First-principles data

Within DFT-r2SCAN, InZnSiN$_{3}$ (space group Cc, No. 9) is found to have a m$_{e}$* of 0.25 m0.